Crystal & Space group & Case & Theory & Remark & Result \\
\hline
isolated Be⁰–Zn⁰ atom pair & - & lowest potential curve found, separated-atom asymptote set to zero & scalar-relativistic r2SCAN & not checked against measurements & V(r = 2.4 Å) -0.106 eV \\
interstitial O in amorphous In-Zn oxide (In:Zn = 1:5) & - & at a site where it rests at charge 0 as a peroxide ion, with O bonded to Zn at 1.96 Å, Zn at 2.01 Å, Zn at 2.17 Å, and O bonded to Zn at 2.05 Å, In at 2.20 Å, Fermi level at the conduction band minimum, against ½O2 & HSE06 (relaxed in HSE06) & a learned potential made the glass; not checked against measurements, and a related check on crystals missed; one site in one model; a lower form of another sort isn't counted & formation energy in charge state -1 0.94 eV \\
gas-phase reaction Ta(NEtMe)5 + H2O → Ta(NEtMe)4(OH) + HNEtMe & - & - & transition-state theory on ωB97M(2)//PBE0-D3(BJ) & not checked against measurements; the reactants first form a complex; the barrier from the reactants' complex may be much higher & common logarithm of the pseudo-unimolecular rate constant in s⁻¹ at 200 °C with the co-reactant at 100 Pa 2.1; common logarithm of the pseudo-unimolecular rate constant in s⁻¹ at 300 °C with the co-reactant at 100 Pa 2.0; common logarithm of the pseudo-unimolecular rate constant in s⁻¹ at 400 °C with the co-reactant at 100 Pa 2.0 \\
In-Ga-Zn oxide (amorphous, 1:1:4 metal atomic ratio) & - & Ga atom (bonded to 4 O; 3.97 Å from the defect) (the lower in coupling of 2 such) at an O vacancy holding one H (charge -1; as H on metal; the missing O was bonded to 4 Zn; nearest metals Zn at 1.5 Å, Zn at 1.7 Å, In at 2.1 Å, Zn at 2.7 Å and Zn at 3.3 Å) & DFT (r2SCAN) & such values missed their lab check; a learned potential made the glass; it may ionize in a larger cell; metals trap two of the electrons, and in HSE06 such forms are almost never as stable as charge +1 & gallium-71 quadrupolar coupling C_Q 8.9 MHz; electric-field-gradient (EFG) asymmetry η 0.85 \\
bare a-HfO₂ & - & reaction MoCl5 → MoCl4* + Cl*, 10 Pa gas pressure, 1.19 nm² cell & transition-state theory on optB88-vdW//r2SCAN+rVV10 & r2SCAN+rVV10 missed its lab check on sticking probabilities; an upper limit; no saddle was found; one patch of a glass that a learned potential made & log10 of the reactive sticking coefficient at 250 °C 0.0 \\
β-phase Si₃N₄(0001) covered by 6.0 OH and 6.0 NH per nm² & - & reaction N-H* + Hf(OiPr)4 → N-Hf(OiPr)3* + iPrOH (Hf(OiPr)4 = tetraisopropoxohafnium), 1.50 nm² supercell & r2SCAN+rVV10 & not checked against measurements; the slab has a lower form & reaction energy to the adsorbed products, relative to the separated reactants -1.04 eV; overall reaction energy, separated reactants to separated products -0.49 eV; overall reaction energy, separated reactants to separated products (annealed surface) -0.63 eV; desorption energy of the gaseous by-product 0.56 eV \\
amorphous InGaZnO4 of low density (5.24 g/cm³) & - & O atom (bonded to 3 Ga; 2.84 Å from the defect) at interstitial H (charge -1; as H on metal; nearest metals Ga at 1.6 Å, Zn at 1.7 Å, In at 3.3 Å, Ga at 3.4 Å and In at 3.4 Å) & DFT (r2SCAN) & such values missed their lab check; a learned potential made the glass; usually not the lowest form at this charge & ¹⁷O quadrupolar coupling constant C_Q 5.35 MHz; electric-field-gradient (EFG) asymmetry η 0.04 \\
P21/c monoclinic ZrO₂ with 6.25% Y and 3.12% Ti cation-site substitution and 1.56% compensating O-site vacancies & - & zero stress, one Zr₂₉Y₂TiO₆₃ special quasirandom structure (SQS) & hybrid DFT (HSE06) & not checked against measurements & orientationally averaged ε∞ 4.46 \\
diamond cubic Si & Fd-3m & interstitial Zr, charge 0, spin 1, about C3v symmetry, nucleus: Si with 4 Si at 2.34 to 2.47 Å and 1 Zr at 2.78 Å, 2.78 Å from the atom with the most spin, mean of 3 alike & hybrid DFT (HSE06) & the ground state is unsure; not fully relaxed & net unpaired spin inside the atomic Voronoi polyhedron 0.123 electrons; s-projected spin magnetization within the atom's PAW sphere 0.001 electrons; atomic p spin population ρp (PAW sphere) 0.036 electrons; atomic d spin population ρd (PAW sphere) 0.002 electrons \\
clean Cu(111) surface & - & reaction Zr(NMe2)4 → C8H23N4Zr* + H* (by C-H scission; Zr(NMe2)4 = tetrakis(dimethylamido)zirconium) at a full inhibitor layer of acetic acid (bound by AcOH → C2H3O2* + ½ H2; 6.7 per nm²), 1.48 nm² supercell & optB88-vdW//r2SCAN+rVV10 & not checked against measurements; an unconfirmed saddle; the inhibitors move aside, over an unknown barrier & transition-state energy relative to the separated reactants 0.49 eV; ETS − EIS, with the adsorbed state as initial state (IS) 1.28 eV; TS energy on the inhibited surface relative to that on the uninhibited surface, each at its best site 1.35 eV \\
reaction Ru(acac)2(CO)2* → Ru(acac)(CO)2* + acac* on Ru(0001) precovered with 7.5 H per nm² & - & 1.59 nm² cell, acac: acetylacetonate & RPBE//rev-vdW-DF2 & the saddle is mainly another motion than the bond's breaking; the reactant is unbound in this method, so this means little & reaction barrier measured from the adsorbed reactant 0.79 eV \\
polar orthorhombic (Pca2_1) Hf₀.₅Zr₀.₅O₂, Si on 6.25% of cation sites, uncompensated O vacancies on 3.12% of O sites & - & mechanically free, single Hf₁₅Zr₁₅Si₂O₆₂ SQS, monodomain, long axis as 1, polarization as 3, sign of P taken from the fluorite reference & hybrid DFT (HSE06) & not checked against measurements; the polar phase is strongly distorted; uncertain, as one strain is very soft; functionals disagree widely & piezoelectric strain coefficient d33 -17.1 pm/V \\
BN (110) surface & F4̄3m & B atom 0.21 Å beneath the outermost atom of a relaxed 1×1 slab, B–N-terminated on both sides, thickness 19.1 Å, interlayer spacing 1.28 Å at the cleavage plane & DFT (r2SCAN) & - & outward relaxation relative to the bulk-terminated position -0.21 Å; in-plane shift Δr∥ from the bulk lattice site 0.19 Å; q_Bader 2.27 e; d_min(B-N) 1.453 Å \\
aqueous half-reaction [MoO2F3(H2O)]⁻ + e⁻ ⇌ [MoOF3(OH)2]²⁻ & - & - & r2SCAN-D4/SMD//B3LYP-D4 with no outer waters and a literature proton hydration energy & the same calculation in ωB97M-V/SMD missed its lab check; the method's mean absolute error on like measurements is 0.26 V & standard potential E° vs. SHE -0.85 V \\
gaseous SiMe3(NC4H8)⁺ & - & doublet, cation of: trimethyl(pyrrolidino)silane & ωB97X-D3(BJ) & - & ZPE 6.293 eV \\
breakdown of RhCl(PF₃)* into RhCl* and PF₃* on an Rh(111) surface carrying a preadsorbed N layer of 6.0 atoms per nm² & - & surface cell area 1.01 nm² & RPBE//rev-vdW-DF2 & this method puts whole depositions too far uphill; the layer rearranges into a lower form than its reference; the layer has a lower arrangement that the search missed & energy of reaction with all species adsorbed separately 0.17 eV \\
Cu2ZrIn & Fm-3m & r2SCAN structure & hybrid DFT (HSE06) & - & ballistic conductance per unit area across the (001) plane 0.526 ×10¹⁵ S/m²; ballistic conductance per unit area across the (110) plane 0.561 ×10¹⁵ S/m²; ballistic conductance per unit area across the (111) plane 0.595 ×10¹⁵ S/m² \\
N-for-O substitution in the W(110)/a-HfO₂/W(110) stack (excess O: 6.2 nm⁻²) & - & interface #1, 9.4 Å from the electrode's outermost atomic layer, in amorphous HfO₂, CN = 4 (Hf), 8.8×10¹³/cm² & LAK & one site in one model; includes a wider rearrangement of the stack; not checked against measurements & E_f at the electrode's EF (N₂ and O₂ molecule references) 2.69 eV \\
Ga-doped wurtzite Al₀.₇₅Sc₀.₂₅N with Ga on 25% of cation sites & - & zero stress, single Al₂₄Sc₁₂Ga₁₂N₄₈ SQS, homogeneous polarization switching via the nonpolar h-BN-like phase & HSE06 on r2SCAN+rVV10 geometries & not checked against measurements & energy barrier for polarization reversal 187.5 meV per formula unit \\
gaseous Si(iBu)F3 & - & name: trifluoro(isobutyl)silane & r2SCAN-D4//ωB97X-D3(BJ) & not checked against measurements; the ion is at best metastable & vertical detachment energy (VDE) of the anion 1.74 eV \\
amorphous In-Ga-Zn oxide (In:Ga:Zn = 1:3:2) & - & O atom (bonded to 1 In and 2 Ga; 3.71 Å from the defect) at interstitial H (charge -1; as H on metal; nearest metals Zn at 1.6 Å, Ga at 2.2 Å, Zn at 2.7 Å, Ga at 2.9 Å and In at 3.0 Å) & HSE06 on r2SCAN geometries & such values missed their lab check; a learned potential made the glass; usually not the lowest form at this charge & ¹⁷O quadrupolar coupling constant C_Q 5.92 MHz \\
gas-phase reaction SiEt4 + H2S → SiEt3(SH) + C2H6 & - & - & transition-state theory on r2SCAN-D4//PBE0-D3(BJ) & not checked against measurements; the barrier from the reactants' complex may be much higher & common logarithm of the pseudo-unimolecular rate constant in s⁻¹ at 200 °C with the co-reactant at 100 Pa -18.6; common logarithm of the pseudo-unimolecular rate constant in s⁻¹ at 300 °C with the co-reactant at 100 Pa -14.9; common logarithm of the pseudo-unimolecular rate constant in s⁻¹ at 400 °C with the co-reactant at 100 Pa -12.2 \\
W & Im3̄m & isolated 0.22 nm thick (110) slab, 1 atom thick, at 300 K, current in the [11̄1̄] direction & PBEsol on rescaled r2SCAN geometries & not checked against measurements & Sharvin conductance per unit width with EF shifted by -0.2 eV 9.10 G₀/nm; Sharvin conductance per unit width with EF shifted by -0.1 eV 9.48 G₀/nm; Sharvin conductance per unit width with EF shifted by +0.1 eV 9.32 G₀/nm; Sharvin conductance per unit width with EF shifted by +0.2 eV 9.40 G₀/nm \\
In-Ga-Zn oxide (amorphous, 2:2:1 metal atomic ratio) & - & Zn atom (bonded to 3 O; 3.44 Å from the defect) at interstitial H (charge -1; as H on metal; nearest metals In at 1.8 Å, In at 2.1 Å, Ga at 3.3 Å, Zn at 3.4 Å and In at 3.6 Å) & LAK on r2SCAN geometries & such values missed their lab check; a learned potential made the glass; usually not the lowest form at this charge & C_Q(⁶⁷Zn) 39.0 MHz \\
the product complex of the gas-phase ligand exchange Pt(CH3)2(cod) + AlH3 → PtH(CH3)(cod) + AlH2(CH3) & - & singlet; cod: 1,5-cyclooctadiene & PBE0-D3(BJ)//ωB97X-D3(BJ) & not checked against measurements & ΔH_298 with respect to the isolated reactants -153.0 kJ/mol \\
amorphous In-Ga-Zn oxide (In:Ga:Zn = 3:1:1) & - & O atom (bonded to 3 In and 1 Ga; 3.27 Å from the defect) at interstitial H (charge -1; as H on metal; nearest metals Zn at 1.7 Å, In at 1.9 Å, Zn at 2.5 Å, Ga at 3.0 Å and In at 3.1 Å) & LAK on r2SCAN geometries & such values missed their lab check; a learned potential made the glass; usually not the lowest form at this charge; the sign means little, as η is near 1 & ¹⁷O quadrupolar coupling constant C_Q -2.42 MHz \\
B-doped wurtzite Al₀.₆₇Sc₀.₃₃N with B on 12.5% of cation sites & - & zero stress, single Al₂₆Sc₁₆B₆N₄₈ SQS, monodomain state & DFT-PBEsol & the same calculation in r2SCAN+rVV10 missed its lab check & piezoelectric strain coefficient d33 34.3 pm/V; piezoelectric strain coefficient d31 -11.7 pm/V; piezoelectric strain coefficient d15 -2.6 pm/V; thin-film piezoelectric coefficient d33,f along c, substrate-clamped 16.34 pm/V \\
entrance-channel complex of the gas-phase MoF₆ + Si(NH₂)₄ → Mo(NHSi(NH₂)₃)F₅ + HF reaction & - & singlet; second reactant: a molecular model of an amino group; surface modeled: silicon nitride & ωB97X-D3(BJ) & - & entropy change from the isolated reactants at 298 K and 1 bar -157.7 J/(mol K); sum of Hirshfeld charges on the atoms of the first reactant -0.25 e \\
isolated Na⁰–Cu⁰ atom pair & - & lowest electronic state found, head-on collision, vs. center-of-mass energy & scalar-relativistic ωB97M-V & not checked against measurements & classical turning point at 1000 eV 0.4262 Å; classical turning point at 3000 eV 0.2813 Å \\
one Fe atom on suspended single-layer 1T-HfS₂ with a closest-spaced pair of V_S, one per face & - & at the site where it adsorbs & r2SCAN+rVV10 & this method missed its lab check & distance from the sheet's mid-plane 1.35 Å \\
Cl at the Σ5 (001) twist GB in bcc Mo & - & most favorable interstitial site, 1 solute per 0.99 nm² of boundary & DFT (r2SCAN) & this method missed its lab check & E_seg relative to a substitutional site in bulk Mo (negative if bound) -2.18 eV \\
GaEt3 adsorbed on fluorinated wurtzite ZnO(10-10), with 11.9 F per nm² & - & undissociated, 0.75 molecules/nm² & r2SCAN+rVV10 & partly dissociated, with a bond stretched by over 18%; the surface is metastable, as it has a lower form; at best metastable, as a reacted form is lower in r2SCAN+rVV10; a bond of the surface opens & q_ads (Bader, net) 0.36 e; vacuum level shift upon adsorption -1.25 eV \\